DFT results

- AlTi2O5 in Cmcm, No. 63: DFT (HSE06) energy gap Eg of the HSE06 starting point for one-shot GW 0.50 eV
- rock-salt CaO in Fm-3m: derived from AFQMC on cohesion (with the RPA's size correction) electron correlation contribution to the cohesive energy 1.81 eV/atom